| crystal | symmetry | case | theory | remark | result |
|---|---|---|---|---|---|
| Hg2STe | P4/mmm | - | DFT (PBE) | - | volumetric mass density 9.110 g cm⁻³; mean distance to the closest neighbouring atom 2.933 angstrom; a-axis lattice constant 4.175 angstrom; length of lattice vector c 5.866 angstrom; average Hg-site bond length (6 nearest neighbors) 2.946 angstrom |
| Mg$_3$Zn$_2$O$_5$ | C2/m | (001) biaxial strain, ε$_∥$ = +1.6%, ε$_⊥$ = 0 | PBE+D4 | - | energy relative to the unstrained structure 5.630 meV per atom; average of the two in-plane principal stresses (tension taken as positive) 5.340 GPa |
| AgCu$_5$Cl$_6$ | P3m1 | - | DFT-LDA | - | mean atomic volume 19 Å³/atom |
| Sn$_2$GeSiS$_8$ | Cmm2 | - | MACE-MPA-0 (machine-learned potential) | - | E$_{form}$ -0.1 eV/atom |
| GaAlP$_2$ | P3m1 | ε_[0001] = -1.6%, uniaxial | r2SCAN meta-GGA | - | mean atomic volume 20 Å³/atom |
| Zr$_2$TiN$_3$ | C2/m | - | DFT (PBEsol) | - | volumetric mass density 6.865 g cm⁻³; mean distance to the closest neighbouring atom 2.206 angstrom |
| SnSi$_5$C$_4$Ge$_2$ | P3m1 | (10$\bar{1}$0)-plane biaxial strain: +0.5% | PET-OMAD-S (machine-learned potential) | - | mean atomic volume 14 Å³/atom |
| Rb2ZrClI5 | I4mm | at 2 GPa | DFT (PBE) | - | a-axis lattice constant 8.013 angstrom; length of lattice vector c 10.69 angstrom; volumetric mass density 4.510 g cm⁻³; mean distance to the closest neighbouring atom 2.989 angstrom; average distance from the Zr site to the atoms in its nearest-neighbour shell 2.429 angstrom |
| In$_2$Hf$_2$O$_7$ | C2/m | at p = 5 GPa | DFT-LDA | - | calculated smallest direct gap 2.460 eV |
| CsCl-type TmCd | - | - | DFT-LDA | without LO-TO splitting | highest optical phonon frequency at Γ 115 cm-1 |
| MgZn$_2$O$_3$ | P3m1 | (0001)-plane biaxial strain: -0.75% | rigid-ion Morse (force field) | - | lowest optical-branch frequency at the BZ center (negative for an imaginary mode) 78.42 cm-1 |
| Mg$_2$PBr | R3m | (11$\bar{2}$0)-plane biaxial strain: -1% | DFT (PBE) | - | mean atomic volume 28 Å³/atom |